First-principles data

r2SCAN run on hydrogen at the Σ3 (111)[1-10] symmetric tilt grain boundary in fcc rhodium, solute at its minimum-energy site, area per solute 0.75 nm² finished: solute-to-nearest-Rh distance for the H solute = 1.94 angstrom, Bader charge of solute H = -0.11 e, volume of the Voronoi polyhedron around the H solute = 7.3 Å^3